Q: What does r2SCAN meta-GGA give for ScRu2CP (Cmcm)?
A: The calculated band-gap energy is 0.0 eV.

Q: What does DFT-LDA give for substitutional arsenic on the selenium site in Mo2 Se1 Te3 (P2/m, monoclinic) (1/4 substitution) (remark: doubtful: it includes the strain energy of another functional's geometry)?
A: The energy of substitution is 1.3 eV.